DFT results

| Crystal | Space group | Theory | Shear elastic modulus [GPa] | Elastic modulus [GPa] | Poisson ratio | ρ_calc [g/cm^3] | Bulk modulus (K) [GPa] | Universal anisotropy index A^U | observed |
|---|---|---|---|---|---|---|---|---|---|
| monoclinic Ga₃Fe₇ | C2/m, #12 | DFT (r2SCAN) | 49.4 | 134 | 0.35 | 8.06 | 150 | 11 | - |
| trigonal ZnMgCaF₆ | P3̄1c, #163 | DFT (r2SCAN) | 35.6 | 93.4 | 0.31 | 3.54 | 81.1 | 0.84 | - |
| BaCa3Te4 | P63/mmc | r2SCAN+rVV10 | 23.7 | 59.0 | 0.25 | 4.63 | 38.6 | 0.19 | - |
| cubic Al₁₂Fe | Im3̄, #204 | DFT (r2SCAN) | 68.0 | 163 | 0.20 | 3.08 | 89.4 | 0.00 | - |
| monoclinic BaPtP₂O₈ | C2/m, #12 | DFT (r2SCAN) | 40.5 | 103 | 0.27 | 5.34 | 65.1 | 0.97 | - |
| Ba2P2TeO9 | P-1 | DFT (r2SCAN) | 26.5 | 68.4 | 0.29 | 4.69 | 53.5 | 1.4 | - |
| orthorhombic Al₅Ag₅LaBa | Pmmm, #47 | DFT (r2SCAN) | 43.0 | 109 | 0.27 | 6.32 | 78.6 | 0.08 | - |
| tetragonal Ag₂PdSc₃ | P4/mmm, #123 | DFT (r2SCAN) | 33.2 | 89.5 | 0.35 | 6.58 | 98.2 | 0.38 | - |
| tetragonal Ru₂SiB₂ | I4/mmm, #139 | DFT (r2SCAN) | 176 | 442 | 0.26 | 8.10 | 299 | 0.29 | - |
| rhombohedral Au₂AgRhBa₆ | R3, #146 | DFT (r2SCAN) | 8.5 | 22.0 | 0.30 | 5.57 | 18.6 | 0.41 | - |
| orthorhombic MoBa₂O₅ | Pna2₁, #33 | DFT (r2SCAN) | 38.2 | 96.4 | 0.26 | 6.04 | 62.8 | 0.50 | - |
| spinel trinickel tetrasulfide | - | DFT (r2SCAN) | 51.3 | 132 | 0.28 | 4.84 | 101 | 0.00 | density 4.83 g/cm³ (polydymite, calculated from X-ray cell) |
| hexagonal Zr₄AsN₂S | P6̄m2, #187 | DFT (r2SCAN) | 101 | 255 | 0.26 | 6.74 | 178 | 0.30 | - |
| triclinic CaV₄O₂₀P₄ | P1̄, #2 | r2SCAN+U | 71.6 | 178 | 0.24 | 3.38 | 112 | 0.20 | - |
| rhombohedral ZrMn₂CaO₆ | R3, #146 | r2SCAN+U | 66.3 | 173 | 0.30 | 4.82 | 136 | 0.32 | - |
| cubic InRuNb₆ | Pm3̄, #200 | DFT (r2SCAN) | 80.2 | 211 | 0.31 | 9.04 | 190 | 0.59 | - |